Calculations on NaI<sub>3</sub>O<sub>8</sub> (No. 81) with DFT (r2SCAN) yield a position of the strongest Raman peak of 743 cm-1, an area % of the strongest Raman peak of 27, a Raman scattering efficiency of the most intense mode of 1100 ×10⁻⁹ per cm per sr, a sum of the scattering efficiencies of all Raman lines of 4000 ×10⁻⁹ per cm per sr and an average electronic dielectric constant of 3.75.
With DFT (r2SCAN), we obtain for Rb<sub>3</sub>Nb(O<sub>2</sub>)<sub>4</sub> (rubidium tetraperoxoniobate) (No. 121) a position of the strongest Raman peak of 910 cm-1, an area % of the strongest Raman peak of 23, a Raman scattering efficiency of the most intense mode of 66 ×10⁻⁹ per cm per sr, a sum of the scattering efficiencies of all Raman lines of 290 ×10⁻⁹ per cm per sr and an average electronic dielectric constant of 2.67.
With DFT (r2SCAN), we obtain for Ba<sub>2</sub>Cu<sub>3</sub>VS<sub>6</sub> (No. 15) a position of the strongest Raman peak of 405 cm-1, an area % of the strongest Raman peak of 39, a Raman scattering efficiency of the most intense mode of 17000 ×10⁻⁹ per cm per sr, a sum of the scattering efficiencies of all Raman lines of 43000 ×10⁻⁹ per cm per sr and an average electronic dielectric constant of 7.98.
With DFT (r2SCAN), we obtain for LuSF (R-3m) a position of the strongest Raman peak of 221 cm-1, an area % of the strongest Raman peak of 81, a Raman scattering efficiency of the most intense mode of 280 ×10⁻⁹ per cm per sr, a sum of the scattering efficiencies of all Raman lines of 340 ×10⁻⁹ per cm per sr and an average electronic dielectric constant of 4.60.
Calculations on CuCNH<sub>2</sub>S<sub>2</sub> (No. 19) with DFT (r2SCAN) yield a position of the strongest Raman peak of 1397 cm-1, an area % of the strongest Raman peak of 16, a Raman scattering efficiency of the most intense mode of 950 ×10⁻⁹ per cm per sr, a sum of the scattering efficiencies of all Raman lines of 5800 ×10⁻⁹ per cm per sr and an average electronic dielectric constant of 5.32.
Calculations on delafossite AgInO2 (R-3m) with DFT (r2SCAN) yield a position of the strongest Raman peak of 611 cm-1, an area % of the strongest Raman peak of 81, a Raman scattering efficiency of the most intense mode of 46 ×10⁻⁹ per cm per sr, a sum of the scattering efficiencies of all Raman lines of 57 ×10⁻⁹ per cm per sr and an average electronic dielectric constant of 5.08.
With DFT (r2SCAN), we obtain for Sr<sub>6</sub>SnO<sub>8</sub> (No. 225) a position of the strongest Raman peak of 505 cm-1, an area % of the strongest Raman peak of 67, a Raman scattering efficiency of the most intense mode of 39 ×10⁻⁹ per cm per sr, a sum of the scattering efficiencies of all Raman lines of 58 ×10⁻⁹ per cm per sr and an average electronic dielectric constant of 3.35.
With r2SCAN+rVV10 and r2SCAN, we obtain for CaNb<sub>2</sub>F<sub>12</sub> (No. 5) a position of the strongest Raman peak of 746 cm-1, an area % of the strongest Raman peak of 23, a Raman scattering efficiency of the most intense mode of 40 ×10⁻⁹ per cm per sr, a sum of the scattering efficiencies of all Raman lines of 170 ×10⁻⁹ per cm per sr and an average electronic dielectric constant of 2.26.
Calculations on Sr<sub>2</sub>GaNbO<sub>6</sub> (No. 87) with DFT (r2SCAN) yield a position of the strongest Raman peak of 834 cm-1, an area % of the strongest Raman peak of 36, a Raman scattering efficiency of the most intense mode of 120 ×10⁻⁹ per cm per sr, a sum of the scattering efficiencies of all Raman lines of 330 ×10⁻⁹ per cm per sr and an average electronic dielectric constant of 4.39.
With DFT (r2SCAN), we obtain for Ti2Pt2InSb (I-42d) a position of the strongest Raman peak of 213 cm-1, an area % of the strongest Raman peak of 56, a Raman scattering efficiency of the most intense mode of 7800 ×10⁻⁹ per cm per sr, a sum of the scattering efficiencies of all Raman lines of 14000 ×10⁻⁹ per cm per sr and an average electronic dielectric constant of 19.15.
Calculations on RbSbB<sub>2</sub>O<sub>6</sub> (No. 9) with DFT (r2SCAN) yield a position of the strongest Raman peak of 191 cm-1, an area % of the strongest Raman peak of 21, a Raman scattering efficiency of the most intense mode of 62 ×10⁻⁹ per cm per sr, a sum of the scattering efficiencies of all Raman lines of 290 ×10⁻⁹ per cm per sr and an average electronic dielectric constant of 2.89.
Calculations on AgGaSnSe4 (I-4) with r2SCAN+rVV10 and r2SCAN yield a position of the strongest Raman peak of 174 cm-1, an area % of the strongest Raman peak of 50, a Raman scattering efficiency of the most intense mode of 9700 ×10⁻⁹ per cm per sr, a sum of the scattering efficiencies of all Raman lines of 19000 ×10⁻⁹ per cm per sr and an average electronic dielectric constant of 7.60.